DFT results

Formula, Case, Functional, Remark, Activation barrier relative to the adsorbed state [eV], ETS − E_separated reactants [eV]
"fluorinated β-Ga2O3(010), with 11.6 F per nm²", "ligand transfer F* + CH3COCl → Cl* + CH3COF, which hands Cl to a top Ga atom (originally bonded to 3 F and 2 O), 1.37 nm² cell", rev-vdW-DF2//r2SCAN+rVV10, "r2SCAN+rVV10 missed its lab check on barriers; a lower path may exist; the barrier may be largely the molecule's release from another site; the saddle covers only part of the step; the surface is metastable, as it has a lower form", 0.29, -0.68